First-principles data

pristine RuAl(110), surface Ru atom (bonded to 6 Al and 4 Ru, and to Cl of the adsorbate; 0.2 Å above the adsorbate-free surface's top heavy atom; one of 4 alike) beside intact adsorbed NbCl5, at a coverage of 1.00/nm² / r²SCAN ΔSCF on r²SCAN+rVV10 geometries (remark: its lab check passed, but had no case like this; at best metastable, as a reacted form is lower) / XPS chemical shift of Ru 3d5/2 from the substrate component 0.28 eV / Ru 3d5/2 initial-state shift vs. the substrate line 0.39 eV / final-state term of ΔEB(Ru 3d5/2) relative to the substrate peak -0.11 eV